Simulation summary

At the LDA level, a neutral In interstitial in InGa5Al2N8 in P-42m (32-atom cell) shows a calculated largest energy gap near the Fermi level of 1.237 eV and a calculated HOMO-LUMO energy gap ΔE_HL of 0.000 eV.